{"compound": "m-zirconia", "system": "Ca_Zr-V_O, q = 0, 3-fold coordinated O site, host O–Zr bond lengths 2.05–2.16 Å", "method": "DFT (r2SCAN)", "net Bader charge of one zirconium atom located 5.2 Å from the centre of the defect [e]": 2.65}